DFT results

Al2O3 on As-terminated In0.5Ga0.5As(001), As atom (bonded to 1 Ga at 2.47 Å, 1 As at 2.50 Å and 1 In at 2.65 Å; 5.1 Å from the defect's centre; 0.9 Å into the In0.5Ga0.5As from the interface) at a regular As-As bond with added F (charge -1; 0.2 Å into the In0.5Ga0.5As from the interface) in a stack; HSE06 ΔSCF (remark: atoms' shifts narrowly missed their lab check; one small model of the interface; the alloy is an ordered stand-in; the passivant doesn't stay bonded at the defect); As 3d chemical shift relative to the same atom in the absence of the defect -0.14 eV
GaAs, gallium–magnesium defect pair (GaAs–MgGa), charge -1, atom: As with 3 Ga at 2.43 to 2.44 Å and 1 Mg at 2.52 Å, 2.5 Å from the defect; r2SCAN ΔSCF (remark: such values missed their lab check; one k-point can split like atoms by about 0.3 eV); As 3d binding energy shift with respect to the pristine bulk -0.56 eV; initial-state component of the arsenic 3d XPS chemical shift, referenced to the defect-free host -0.61 eV; final-state relaxation contribution to the As 3d BE shift from the perfect-lattice value 0.05 eV